Computed values

α-Al2O3, H(i)-Hf(Al) complex, charge -1, spin 1/2, about C1 symmetry, nucleus: Al with 6 O at 1.83 to 1.98 Å, 3.66 Å from the atom with the most spin | DD-PBE0 on HSE06 geometries (remark: the isotropic part lacks core polarization) | isotropic component of the aluminum-27 hyperfine interaction 18.5 MHz | ²⁷Al dipolar hyperfine coupling b (A∥ = a_iso + 2b) 0.83 MHz
AlN, Sc(Al)-Li(Al) complex, charge +1, spin 3/2, about Cs symmetry, nucleus: Al with 4 N at 1.87 to 1.89 Å, 5.1 Å from the atom with the most spin, mean of 2 alike | r2SCAN on HSE06 geometries (remark: the isotropic part lacks core polarization) | isotropic component of the aluminum-27 hyperfine interaction -8.96 MHz | ²⁷Al dipolar hyperfine coupling b (A∥ = a_iso + 2b) 0.30 MHz